First-principles data

At the r2SCAN+rVV10 level, an Au3O4(010) slab [P21/c] (13.6-Å-thick slab) shows a workfunction of 6.65 eV.